Relaxed structures from a DFT study of these cases:
- MoCl5 adsorbed on a full inhibitor layer of butanethiol (bound by BuSH + F* → C4H9S* + HF; 4.2 per nm²) on amorphous HfO2 with 6.7 F per nm²
- the reaction MoCl5 → MoCl4* + Cl* at a full inhibitor layer of butanethiol (bound by BuSH + F* → C4H9S* + HF; 4.2 per nm²) on amorphous HfO2 with 6.7 F per nm²
- the reaction [C4H9S]* + MoCl5 → Cl* + [C4H9S]MoCl4 at a full inhibitor layer of butanethiol (bound by BuSH + F* → C4H9S* + HF; 4.2 per nm²) on amorphous HfO2 with 6.7 F per nm²
- MoCl5 adsorbed on a full inhibitor layer of butanethiol (bound by BuSH + F* → C4H9S* + HF; 4.2 per nm²), less one molecule per cell, on amorphous HfO2 with 6.7 F per nm²
- the reaction [C4H9S]* + MoCl5 → Cl* + [C4H9S]MoCl4 at a full inhibitor layer of butanethiol (bound by BuSH + F* → C4H9S* + HF; 4.2 per nm²), less one molecule per cell, on amorphous HfO2 with 6.7 F per nm²
- the reaction MoCl5 → MoCl4* + Cl* at a full inhibitor layer of butanethiol (bound by BuSH + F* → C4H9S* + HF; 4.2 per nm²), less one molecule per cell, on amorphous HfO2 with 6.7 F per nm²

They can include metastable forms and reference structures, such as a clean host or a free molecule. Learned potentials proposed many of the starting structures, and made any amorphous part.

A slab (C20Cl5F3H51Hf28MoO55S5, net moment 1 μB), relaxed in r2SCAN+rVV10 with the first 49 atoms held:
168
Lattice="11.0452 0 0 -0.3012 10.8186 0 0 0 32.5" pbc="T T F"
H 3.936 6.808 6
O 4.147 7.473 6.655
H 0.503 1.544 7.021
H 2.618 3.776 7.005
O 1.034 0.885 7.479
O 1.971 3.436 7.627
H 6.892 8.544 7.691
O 1.544 9.102 7.869
O 9.528 8.735 8.066
Hf 3.057 7.979 8.209
H 4.377 10.627 8.22
O 2.018 6.307 8.3
O 4.565 9.685 8.312
O 6.901 8.257 8.61
Hf -0.088 9.996 8.559
O 10.165 4.413 8.75
Hf 2.333 1.742 8.914
O 4.261 1.958 8.916
Hf 1.026 4.792 8.981
H 6.879 6.044 8.958
O 9.872 0.572 9.287
O 6.962 5.309 9.578
O 7.571 2.533 9.751
Hf 8.725 8.243 9.782
O 1.72 0.124 9.932
Hf 5.617 9.168 10.042
O 1.548 3.061 10.13
Hf 8.717 4.309 10.109
O 3.958 7.954 10.117
Hf 5.618 2.347 10.356
O 9.403 6.454 10.389
O 10.53 9.066 10.431
O 5.564 0.263 10.567
Hf 8.797 1.012 10.78
O 7.66 9.826 10.836
O 0.983 5.385 10.872
O 5.046 4.194 10.951
O 6.887 7.56 10.973
O 9.74 2.813 11.216
Hf 6.206 5.764 11.69
O 1.466 8.172 11.661
Hf 0.733 10.249 11.7
Hf -0.152 6.857 11.828
Hf 0.517 3.438 11.92
O 7.726 4.499 11.956
O 4.279 2.079 12.061
O 6.846 1.814 12.203
Hf 3.387 7.977 12.179
O 5.192 9.052 12.168
O 9.968 0.189 12.255
O 1.006 1.499 12.351
O 4.173 6.145 12.354
O 10.275 5.041 12.597
O 2.797 10.193 12.583
Hf 5.13 0.31 12.674
Hf 7.363 8.699 12.748
Hf 4.036 3.963 12.799
O 9.391 8.114 12.806
O 2.054 4.137 13.194
O 6.805 6.855 13.412
O 6.663 10.442 13.532
Hf 7.386 3.18 13.596
O 5.778 4.388 13.626
O 0.417 9.902 13.714
O 0.403 6.837 13.913
Hf 10.759 1.074 13.98
O -0.031 3.151 14.191
O 2.986 8.087 14.25
O 8.833 1.795 14.295
O 4.406 0.134 14.639
O 3.805 2.796 14.554
Hf 10.285 5.128 14.578
Hf 10.126 8.605 14.745
O 8.286 4.743 14.794
Hf 2.196 10.076 14.759
O 7.867 8.683 14.935
O 6.447 1.892 14.998
O 1.539 1.195 15.052
Hf 1.915 3.301 15.109
Hf 7.872 0.235 15.156
Hf 7.498 6.626 15.282
O 9.564 10.522 15.336
Hf 1.921 6.82 15.386
O 3.346 5.243 15.489
O 9.5 6.821 15.59
O 0.842 5.008 15.819
O 0.898 8.581 15.815
F 5.459 6.97 15.905
Hf 4.67 1.662 15.954
H 10.115 2.931 16.544
F 2.884 2.763 16.883
F 5.328 3.481 16.879
Hf 4.584 5.373 17.008
H 7.979 3.697 17.224
S 3.083 10.576 17.189
S 6.719 0.416 17.395
H 0.092 1.817 17.453
C 10.259 2.46 17.522
H -0.008 10.56 17.539
H 9.897 5.319 17.592
H 5.466 9.027 17.557
H 9.393 1.812 17.686
S 7.076 5.846 17.721
S 2.996 7.26 17.749
C 8.054 4.348 18.095
H 7.154 9.071 18.116
C 6.188 9.579 18.161
H 0.68 7.15 18.336
H 0.766 9.219 18.332
H 1.999 1.311 18.385
C 9.494 4.717 18.414
C 0.564 10.286 18.431
C 2.17 0.236 18.469
C 10.399 3.502 18.625
H 0.39 3.852 18.673
H 1.527 5.663 18.81
C 1.581 6.75 18.813
H 8.819 10.391 18.806
H 7.569 3.849 18.936
H 4 2.298 19.063
H 9.516 5.363 19.299
H 9.477 8.838 19.34
H 2.677 0.055 19.421
S 3.975 4.692 19.356
H 10.183 3.038 19.591
C 5.71 9.712 19.594
C 9.404 9.902 19.59
H 4.687 10.103 19.579
C -0.263 10.537 19.688
H 5.497 2.871 19.806
C 4.41 2.979 19.814
H 5.179 7.631 19.804
H 10.977 0.796 19.861
H 6.321 10.454 20.119
C 1.74 7.285 20.224
H 1.831 8.377 20.2
H 6.783 8.027 20.385
C 5.749 8.39 20.351
H 8.844 9.994 20.522
H 2.672 6.898 20.647
H 0.275 10.143 20.558
H 10.679 7.266 20.681
H 3.892 0.538 21.017
Cl 7.956 2.077 20.999
H 0.476 5.778 21.075
C 0.565 6.87 21.102
C 3.835 2.684 21.194
H 2.743 2.784 21.153
Cl 6.978 5.137 21.306
C 4.202 1.306 21.732
H 4.153 8.851 21.744
H 5.291 1.22 21.808
C 5.198 8.528 21.763
H 4.183 3.451 21.896
H 5.245 7.581 22.304
H 5.762 9.27 22.334
Cl 10.322 3.577 22.528
C 0.721 7.335 22.542
H 0.779 8.426 22.598
Mo 8.076 3.728 22.66
H 2.466 1.049 23.006
H 1.636 6.932 22.983
C 3.556 1.028 23.082
H -0.119 7.011 23.158
H 3.847 0.05 23.47
H 3.848 1.78 23.819
Cl 6.922 2.477 24.092
Cl 8.324 5.436 24.201

A slab (C20Cl5F3H51Hf28MoO55S5, net moment 1 μB), relaxed in r2SCAN+rVV10 with the first 49 atoms held:
168
Lattice="11.0452 0 0 -0.3012 10.8186 0 0 0 32.5" pbc="T T F"
H 3.936 6.808 6
O 4.147 7.473 6.655
H 0.503 1.544 7.021
H 2.618 3.776 7.005
O 1.034 0.885 7.479
O 1.971 3.436 7.627
H 6.892 8.544 7.691
O 1.544 9.102 7.869
O 9.528 8.735 8.066
Hf 3.057 7.979 8.209
H 4.377 10.627 8.22
O 2.018 6.307 8.3
O 4.565 9.685 8.312
O 6.901 8.257 8.61
Hf -0.088 9.996 8.559
O 10.165 4.413 8.75
Hf 2.333 1.742 8.914
O 4.261 1.958 8.916
Hf 1.026 4.792 8.981
H 6.879 6.044 8.958
O 9.872 0.572 9.287
O 6.962 5.309 9.578
O 7.571 2.533 9.751
Hf 8.725 8.243 9.782
O 1.72 0.124 9.932
Hf 5.617 9.168 10.042
O 1.548 3.061 10.13
Hf 8.717 4.309 10.109
O 3.958 7.954 10.117
Hf 5.618 2.347 10.356
O 9.403 6.454 10.389
O 10.53 9.066 10.431
O 5.564 0.263 10.567
Hf 8.797 1.012 10.78
O 7.66 9.826 10.836
O 0.983 5.385 10.872
O 5.046 4.194 10.951
O 6.887 7.56 10.973
O 9.74 2.813 11.216
Hf 6.206 5.764 11.69
O 1.466 8.172 11.661
Hf 0.733 10.249 11.7
Hf -0.152 6.857 11.828
Hf 0.517 3.438 11.92
O 7.726 4.499 11.956
O 4.279 2.079 12.061
O 6.846 1.814 12.203
Hf 3.387 7.977 12.179
O 5.192 9.052 12.168
O 9.969 0.19 12.254
O 1.007 1.5 12.353
O 4.174 6.146 12.354
O 10.273 5.04 12.597
O 2.797 10.192 12.583
Hf 5.132 0.311 12.674
Hf 7.365 8.698 12.747
Hf 4.033 3.965 12.798
O 9.391 8.115 12.806
O 2.05 4.138 13.195
O 6.811 6.853 13.412
O 6.665 10.441 13.531
Hf 7.385 3.181 13.596
O 5.777 4.388 13.623
O 0.417 9.904 13.714
O 0.4 6.835 13.913
Hf 10.759 1.074 13.981
O -0.033 3.15 14.196
O 8.834 1.794 14.295
O 2.982 8.088 14.253
O 3.799 2.796 14.544
O 4.406 0.138 14.636
Hf 10.282 5.125 14.578
Hf 10.126 8.608 14.746
O 8.284 4.74 14.803
Hf 2.198 10.075 14.76
O 7.868 8.684 14.936
O 6.448 1.885 14.99
O 1.537 1.196 15.058
Hf 1.916 3.299 15.11
Hf 7.872 0.237 15.155
Hf 7.501 6.628 15.283
O 9.564 10.524 15.339
Hf 1.91 6.819 15.387
O 3.342 5.257 15.478
O 9.501 6.822 15.589
O 0.837 5.004 15.823
O 0.893 8.586 15.815
Hf 4.668 1.668 15.947
F 5.463 6.987 15.892
H 10.112 2.942 16.59
F 5.351 3.528 16.791
F 2.907 2.75 16.874
Hf 4.581 5.399 16.998
S 3.116 10.567 17.181
S 6.732 0.437 17.407
H 7.9 3.693 17.381
H 0.047 1.817 17.534
C 10.22 2.47 17.574
H 9.879 5.293 17.558
H 5.448 9.067 17.597
H 0.055 10.569 17.558
H 9.342 1.834 17.712
S 7.064 5.9 17.742
S 2.961 7.237 17.761
H 7.156 9.079 18.096
C 8.026 4.413 18.191
C 6.2 9.602 18.179
H 0.818 9.219 18.346
H 2.075 1.306 18.416
C 9.486 4.755 18.428
C 2.237 0.229 18.49
H 0.682 7.133 18.461
C 0.624 10.288 18.45
C 10.348 3.519 18.673
H 0.345 3.842 18.747
H 8.875 10.437 18.828
H 1.544 5.649 18.915
C 1.602 6.737 18.901
H 5.604 2.852 18.98
H 7.569 3.998 19.092
S 3.997 4.64 19.317
H 9.567 5.447 19.273
H 2.754 0.038 19.436
H 9.497 8.874 19.371
H 10.097 3.074 19.642
C 5.779 9.72 19.632
C 9.453 9.941 19.613
H 4.79 10.19 19.682
C -0.198 10.54 19.709
C 4.924 3.139 19.783
H 5.105 7.677 19.763
H 0.027 0.801 19.891
H 4.196 2.33 19.911
H 2.001 8.382 20.23
H 6.469 10.386 20.159
C 1.838 7.299 20.291
H 6.753 7.921 20.291
C 5.75 8.361 20.324
H 7.213 1.923 20.589
H 8.901 10.047 20.55
H 0.335 10.127 20.573
H 2.756 6.864 20.698
H 10.803 7.464 20.822
H 6.318 4.264 20.971
C 5.695 3.367 21.077
Cl 1.752 3.176 21.173
C 0.668 7.005 21.225
H 0.488 5.924 21.256
C 6.568 2.171 21.443
H 5.93 1.297 21.608
C 5.267 8.454 21.764
H 4.247 8.844 21.812
H 4.993 3.581 21.89
H 5.271 7.474 22.246
Cl 2.966 0.457 22.317
H 5.901 9.122 22.353
H 8.086 3.288 22.519
C 0.93 7.521 22.633
H 1.121 8.598 22.627
C 7.421 2.436 22.676
H 8.043 1.574 22.927
Mo 1.458 2.064 23.094
H 1.807 7.033 23.066
Cl 10.914 0.49 23.249
H 0.083 7.329 23.294
H 6.796 2.659 23.544
Cl -0.082 3.672 23.739
Cl 2.839 2.617 24.754

A slab (C20Cl5F3H51Hf28MoO55S5, net moment 1 μB), relaxed in r2SCAN+rVV10 with the first 49 atoms held:
168
Lattice="11.0452 0 0 -0.3012 10.8186 0 0 0 32.5" pbc="T T F"
H 3.936 6.808 6
O 4.147 7.473 6.655
H 0.503 1.544 7.021
H 2.618 3.776 7.005
O 1.034 0.885 7.479
O 1.971 3.436 7.627
H 6.892 8.544 7.691
O 1.544 9.102 7.869
O 9.528 8.735 8.066
Hf 3.057 7.979 8.209
H 4.377 10.627 8.22
O 2.018 6.307 8.3
O 4.565 9.685 8.312
O 6.901 8.257 8.61
Hf -0.088 9.996 8.559
O 10.165 4.413 8.75
Hf 2.333 1.742 8.914
O 4.261 1.958 8.916
Hf 1.026 4.792 8.981
H 6.879 6.044 8.958
O 9.872 0.572 9.287
O 6.962 5.309 9.578
O 7.571 2.533 9.751
Hf 8.725 8.243 9.782
O 1.72 0.124 9.932
Hf 5.617 9.168 10.042
O 1.548 3.061 10.13
Hf 8.717 4.309 10.109
O 3.958 7.954 10.117
Hf 5.618 2.347 10.356
O 9.403 6.454 10.389
O 10.53 9.066 10.431
O 5.564 0.263 10.567
Hf 8.797 1.012 10.78
O 7.66 9.826 10.836
O 0.983 5.385 10.872
O 5.046 4.194 10.951
O 6.887 7.56 10.973
O 9.74 2.813 11.216
Hf 6.206 5.764 11.69
O 1.466 8.172 11.661
Hf 0.733 10.249 11.7
Hf -0.152 6.857 11.828
Hf 0.517 3.438 11.92
O 7.726 4.499 11.956
O 4.279 2.079 12.061
O 6.846 1.814 12.203
Hf 3.387 7.977 12.179
O 5.192 9.052 12.168
O 9.967 0.189 12.255
O 1.006 1.499 12.351
O 4.173 6.146 12.355
O 10.274 5.041 12.597
O 2.796 10.193 12.583
Hf 5.13 0.31 12.675
Hf 7.364 8.698 12.748
Hf 4.036 3.964 12.799
O 9.391 8.114 12.807
O 2.054 4.138 13.193
O 6.807 6.854 13.411
O 6.664 10.442 13.531
Hf 7.386 3.18 13.596
O 5.778 4.387 13.627
O 0.416 9.902 13.714
O 0.403 6.837 13.913
Hf 10.758 1.074 13.981
O -0.032 3.152 14.19
O 2.985 8.088 14.249
O 8.833 1.795 14.298
O 4.406 0.13 14.64
O 3.804 2.795 14.551
Hf 10.284 5.128 14.578
Hf 10.126 8.604 14.747
O 8.285 4.742 14.797
Hf 2.196 10.074 14.76
O 7.866 8.682 14.936
O 6.444 1.889 14.994
O 1.537 1.196 15.053
Hf 1.914 3.302 15.107
Hf 7.871 0.234 15.155
Hf 7.496 6.626 15.282
O 9.564 10.521 15.336
Hf 1.922 6.818 15.386
O 3.344 5.239 15.487
O 9.499 6.821 15.591
O 0.84 5.009 15.82
O 0.898 8.579 15.817
F 5.457 6.958 15.894
Hf 4.668 1.661 15.951
H 10.117 2.984 16.562
F 2.887 2.768 16.879
F 5.337 3.475 16.877
Hf 4.582 5.363 17.008
S 3.072 10.581 17.191
H 7.98 3.714 17.255
S 6.713 0.423 17.392
H 0.098 1.864 17.459
C 10.26 2.499 17.534
H -0.038 10.588 17.535
H 9.887 5.352 17.635
H 5.465 9.033 17.577
H 9.398 1.843 17.684
S 7.068 5.864 17.727
S 3.019 7.266 17.738
C 8.045 4.371 18.122
H 7.15 9.089 18.142
C 6.183 9.595 18.177
H 0.735 9.243 18.322
H 1.978 1.33 18.357
H 0.715 7.21 18.363
C 0.539 10.311 18.422
C 2.148 0.257 18.455
C 9.483 4.742 18.451
C 10.388 3.526 18.654
H 0.378 3.877 18.716
C 1.617 6.81 18.836
H 8.793 10.472 18.831
H 1.546 5.724 18.869
H 3.916 2.281 19.039
H 7.552 3.872 18.959
S 3.953 4.671 19.348
H 9.502 5.38 19.342
H 9.427 8.9 19.337
H 2.648 0.089 19.412
H 10.162 3.049 19.61
C 5.699 9.747 19.606
C 9.38 9.962 19.6
H 4.675 10.132 19.583
C -0.274 10.568 19.688
H 5.422 2.798 19.803
C 4.34 2.94 19.799
H 5.173 7.668 19.843
H 10.99 0.828 19.87
H 6.305 10.499 20.123
C 1.812 7.386 20.226
H 1.951 8.472 20.163
H 6.778 8.076 20.417
C 5.743 8.435 20.381
H 8.835 10.053 20.542
H 0.266 10.158 20.55
H 2.729 6.973 20.655
H 10.756 7.476 20.693
H 3.809 0.502 21.017
Cl 7.938 2.109 21.107
H 2.645 2.746 21.101
H 0.491 5.97 21.141
C 0.628 7.056 21.126
C 3.736 2.651 21.168
Cl 6.586 5.141 21.243
C 4.105 1.281 21.726
H 5.194 1.207 21.815
C 5.196 8.592 21.793
H 4.15 8.909 21.774
H 4.062 3.424 21.874
H 5.758 9.348 22.35
H 5.25 7.656 22.353
Cl 10.114 3.939 22.486
C 0.812 7.57 22.546
Mo 7.858 3.932 22.588
H 0.928 8.658 22.559
H 2.358 1.028 22.985
H 1.706 7.138 23.003
C 3.448 1.015 23.072
H -0.043 7.316 23.175
H 3.742 0.044 23.474
H 3.729 1.778 23.802
Cl 6.785 2.614 24.055
Cl 7.977 5.594 24.183

A slab (C20F3H51Hf28O55S5), relaxed in r2SCAN+rVV10 with the first 49 atoms held:
162
Lattice="11.0452 0 0 -0.3012 10.8186 0 0 0 30" pbc="T T F"
H 3.936 6.808 6
O 4.147 7.473 6.655
H 0.503 1.544 7.021
H 2.618 3.776 7.005
O 1.034 0.885 7.479
O 1.971 3.436 7.627
H 6.892 8.544 7.691
O 1.544 9.102 7.87
O 9.528 8.735 8.066
Hf 3.057 7.979 8.209
H 4.377 10.627 8.22
O 2.018 6.307 8.3
O 4.565 9.685 8.312
O 6.901 8.257 8.61
Hf -0.088 9.996 8.559
O 10.165 4.413 8.75
Hf 2.333 1.742 8.914
O 4.261 1.958 8.916
Hf 1.026 4.792 8.981
H 6.879 6.044 8.958
O 9.872 0.572 9.287
O 6.962 5.309 9.578
O 7.571 2.533 9.751
Hf 8.725 8.243 9.782
O 1.72 0.124 9.932
Hf 5.617 9.168 10.042
O 1.548 3.061 10.13
Hf 8.717 4.309 10.109
O 3.958 7.954 10.117
Hf 5.618 2.347 10.356
O 9.403 6.454 10.389
O 10.53 9.066 10.431
O 5.564 0.263 10.567
Hf 8.797 1.012 10.78
O 7.66 9.826 10.836
O 0.983 5.385 10.872
O 5.046 4.194 10.951
O 6.887 7.56 10.973
O 9.74 2.813 11.216
Hf 6.206 5.764 11.69
O 1.466 8.172 11.661
Hf 0.733 10.249 11.7
Hf -0.152 6.857 11.828
Hf 0.517 3.438 11.92
O 7.726 4.499 11.956
O 4.279 2.079 12.061
O 6.846 1.814 12.203
Hf 3.387 7.977 12.179
O 5.192 9.052 12.168
O 9.969 0.191 12.255
O 1.008 1.501 12.352
O 4.172 6.145 12.353
O 10.274 5.039 12.596
O 2.796 10.191 12.584
Hf 5.133 0.311 12.673
Hf 7.363 8.697 12.749
Hf 4.032 3.965 12.796
O 9.388 8.113 12.806
O 2.051 4.142 13.2
O 6.802 6.855 13.416
O 6.666 10.442 13.529
Hf 7.385 3.183 13.595
O 5.776 4.387 13.619
O 0.416 9.902 13.712
O 0.396 6.838 13.915
Hf 10.763 1.075 13.982
O -0.031 3.151 14.2
O 8.836 1.797 14.298
O 2.984 8.085 14.251
O 3.801 2.799 14.545
O 4.408 0.138 14.635
Hf 10.279 5.13 14.577
Hf 10.126 8.604 14.746
O 8.281 4.745 14.797
Hf 2.197 10.073 14.757
O 7.864 8.685 14.939
O 6.449 1.889 14.991
O 1.54 1.191 15.054
Hf 1.918 3.305 15.118
Hf 7.875 0.239 15.151
Hf 7.49 6.631 15.289
O 9.566 10.523 15.338
Hf 1.919 6.815 15.389
O 3.338 5.245 15.517
O 9.494 6.821 15.595
O 0.832 5.01 15.823
O 0.893 8.586 15.812
Hf 4.669 1.67 15.944
F 5.465 6.991 15.938
H 10.354 3.024 16.675
F 5.34 3.515 16.82
F 2.9 2.712 16.871
Hf 4.573 5.388 17.053
H 8.046 3.731 17.177
S 3.144 10.549 17.172
S 6.758 0.454 17.413
H 0.18 1.837 17.643
H 9.465 1.832 17.606
C 10.346 2.479 17.624
H 5.479 9.083 17.605
H 0.104 10.604 17.565
H 9.949 5.284 17.738
S 7.087 5.846 17.737
S 2.934 7.253 17.763
C 8.056 4.336 18.084
H 7.18 9.097 18.123
C 6.225 9.623 18.19
H 0.819 9.214 18.32
H 0.63 7.13 18.38
C 2.294 0.18 18.517
H 2.169 1.265 18.497
C 9.468 4.688 18.521
C 0.657 10.284 18.454
C 10.318 3.45 18.799
H 1.482 5.634 18.822
C 1.538 6.722 18.837
H 8.907 10.493 18.808
H 7.528 3.783 18.862
H 5.396 2.746 18.977
H 0.292 3.773 19.035
S 3.905 4.64 19.323
H 9.495 8.9 19.292
H 9.424 5.326 19.41
H 2.512 10.74 19.445
C 5.782 9.755 19.635
C 9.468 9.957 19.579
H 9.943 2.935 19.691
H 5.025 7.74 19.745
H 4.811 10.263 19.66
C -0.173 10.527 19.71
C 4.883 3.179 19.836
H 0.071 0.783 19.917
H 4.178 2.429 20.206
C 1.726 7.247 20.249
H 1.859 8.334 20.22
H 6.484 10.397 20.176
H 7.269 1.996 20.321
H 6.665 7.919 20.325
C 5.679 8.399 20.324
H 8.907 10.034 20.513
H 6.481 4.402 20.58
H 0.338 10.08 20.57
H 2.646 6.824 20.663
H 10.669 7.309 20.715
C 5.894 3.539 20.917
C 0.544 6.894 21.143
C 6.825 2.377 21.249
H 0.417 5.805 21.157
H 6.239 1.547 21.661
C 5.153 8.513 21.748
H 8.534 3.583 21.811
H 5.368 3.873 21.818
H 4.157 8.964 21.761
C 7.927 2.771 22.222
H 5.079 7.533 22.222
H 8.593 1.933 22.437
H 5.806 9.137 22.364
C 0.731 7.411 22.563
H 0.844 8.498 22.571
H 1.627 6.984 23.017
H 7.511 3.12 23.17
H -0.12 7.16 23.198

A slab (C20F3H51Hf28O55S5), relaxed in r2SCAN+rVV10 with the first 49 atoms held:
162
Lattice="11.0452 0 0 -0.3012 10.8186 0 0 0 30" pbc="T T F"
H 3.936 6.808 6
O 4.147 7.473 6.655
H 0.503 1.544 7.021
H 2.618 3.776 7.005
O 1.034 0.885 7.479
O 1.971 3.436 7.627
H 6.892 8.544 7.691
O 1.544 9.102 7.87
O 9.528 8.735 8.066
Hf 3.057 7.979 8.209
H 4.377 10.627 8.22
O 2.018 6.307 8.3
O 4.565 9.685 8.312
O 6.901 8.257 8.61
Hf -0.088 9.996 8.559
O 10.165 4.413 8.75
Hf 2.333 1.742 8.914
O 4.261 1.958 8.916
Hf 1.026 4.792 8.981
H 6.879 6.044 8.958
O 9.872 0.572 9.287
O 6.962 5.309 9.578
O 7.571 2.533 9.751
Hf 8.725 8.243 9.782
O 1.72 0.124 9.932
Hf 5.617 9.168 10.042
O 1.548 3.061 10.13
Hf 8.717 4.309 10.109
O 3.958 7.954 10.117
Hf 5.618 2.347 10.356
O 9.403 6.454 10.389
O 10.53 9.066 10.431
O 5.564 0.263 10.567
Hf 8.797 1.012 10.78
O 7.66 9.826 10.836
O 0.983 5.385 10.872
O 5.046 4.194 10.951
O 6.887 7.56 10.973
O 9.74 2.813 11.216
Hf 6.206 5.764 11.69
O 1.466 8.172 11.661
Hf 0.733 10.249 11.7
Hf -0.152 6.857 11.828
Hf 0.517 3.438 11.92
O 7.726 4.499 11.956
O 4.279 2.079 12.061
O 6.846 1.814 12.203
Hf 3.387 7.977 12.179
O 5.192 9.052 12.168
O 9.971 0.19 12.254
O 1.008 1.502 12.354
O 4.172 6.145 12.352
O 10.274 5.04 12.598
O 2.797 10.193 12.585
Hf 5.13 0.31 12.673
Hf 7.364 8.698 12.748
Hf 4.034 3.964 12.797
O 9.39 8.115 12.805
O 2.053 4.141 13.196
O 6.808 6.853 13.412
O 6.665 10.443 13.528
Hf 7.386 3.181 13.595
O 5.778 4.387 13.622
O 0.418 9.903 13.714
O 0.397 6.839 13.915
Hf 10.764 1.076 13.983
O -0.03 3.153 14.201
O 2.982 8.087 14.25
O 8.837 1.795 14.294
O 3.805 2.798 14.548
O 4.409 0.132 14.639
Hf 10.279 5.129 14.579
Hf 10.125 8.603 14.746
O 8.281 4.74 14.804
Hf 2.196 10.075 14.76
O 7.864 8.683 14.936
O 6.45 1.891 14.995
Hf 7.875 0.237 15.149
O 1.54 1.195 15.056
Hf 1.918 3.312 15.114
Hf 7.488 6.625 15.285
O 9.565 10.523 15.338
Hf 1.92 6.816 15.387
O 3.329 5.233 15.501
O 9.493 6.822 15.593
O 0.83 5.012 15.826
O 0.894 8.584 15.817
Hf 4.671 1.668 15.946
F 5.453 6.952 15.895
H 10.123 3.027 16.629
F 2.898 2.741 16.873
F 5.344 3.478 16.885
Hf 4.567 5.356 17.038
S 3.107 10.578 17.187
S 6.742 0.426 17.401
H 7.913 3.695 17.43
H 0.118 1.924 17.53
H 5.512 9.024 17.538
H 0.023 10.659 17.541
C 10.263 2.537 17.598
H 9.864 5.334 17.609
H 9.415 1.861 17.729
S 7.049 5.896 17.745
S 2.995 7.281 17.73
H 7.193 9.082 18.112
C 8.021 4.428 18.23
C 6.223 9.581 18.151
H 0.756 9.279 18.299
H 2.08 1.338 18.41
H 0.699 7.278 18.397
C 0.587 10.348 18.425
C 2.216 0.258 18.478
C 9.477 4.79 18.477
C 10.36 3.568 18.721
H 0.351 3.906 18.818
H 8.845 10.489 18.818
H 1.51 5.772 18.887
C 1.601 6.857 18.851
H 4.273 2.302 19.022
H 7.551 4.019 19.128
S 3.855 4.681 19.309
H 9.542 5.483 19.322
H 9.476 8.927 19.346
H 2.716 0.047 19.429
H 4.704 10.09 19.547
C 5.725 9.699 19.579
C 9.427 9.991 19.598
H 10.098 3.099 19.675
C -0.226 10.596 19.691
C 4.401 3.018 19.838
H 5.158 7.629 19.773
H -0.001 0.855 19.879
H 5.466 3.052 20.084
H 6.329 10.438 20.119
C 1.853 7.432 20.233
H 2.001 8.516 20.158
C 5.742 8.371 20.325
H 6.767 7.983 20.357
H 8.874 10.087 20.536
H 0.312 10.176 20.549
H 2.784 7.01 20.621
H 2.537 2.469 20.743
H 10.821 7.534 20.801
H 4.167 0.528 20.967
C 3.581 2.598 21.052
C 0.713 7.128 21.197
H 0.58 6.042 21.261
C 4.086 1.321 21.714
C 5.191 8.508 21.738
H 4.162 8.876 21.721
H 3.583 3.412 21.784
H 5.103 1.483 22.088
H 5.191 7.549 22.26
H 5.783 9.214 22.327
H 2.168 0.666 22.479
H 1.099 8.787 22.54
C 0.981 7.701 22.583
C 3.179 0.862 22.848
H 1.902 7.288 23.001
H 0.168 7.481 23.276
H 3.247 10.765 23.313
H 3.102 1.626 23.624
